DFT results

DFT-r2SCAN gives orthorhombic SrLaZn4 (Pmmm) a formation energy of -0.3 eV/atom.
DFT-r2SCAN gives Mn2TaGa (P4/mmm) a formation energy of -0.2 eV/atom.
DFT-r2SCAN predicts that monoclinic Zr2Co2Si (C2/c) has a formation energy of -0.5 eV/atom.
DFT-r2SCAN predicts that La2Th (I4/mmm) has a formation energy of 0.0 eV/atom.